Calculated properties

tetragonal BrCl<sub>5</sub>Rb<sub>2</sub>Ti in I4mm / hybrid DFT (HSE06) (remark: doubtful: it includes the strain energy of another functional's geometry) / energy of mixing ΔE<sub>mix</sub> (reference states: Rb<sub>2</sub>TiBr<sub>6</sub> and Rb<sub>2</sub>TiCl<sub>6</sub>, both in space group Fm-3m): 1.749 meV atom⁻¹
tetragonal Br<sub>4</sub>Cl<sub>2</sub>Rb<sub>2</sub>Ti in I4/mmm / DFT (LDA) (remark: doubtful: it includes the strain energy of another functional's geometry) / energy of mixing ΔE<sub>mix</sub> (reference states: Rb<sub>2</sub>TiBr<sub>6</sub> and Rb<sub>2</sub>TiCl<sub>6</sub>, both in space group Fm-3m): 3.076 meV atom⁻¹